wurtzite ZnO (space group P63mc), Ag on Zn's site next to interstitial Li, charge +1, Cs symmetry by HSE06 at r2SCAN's lattice => average distance between the defect Li atom and 2 neighboring O atoms 1.835 Å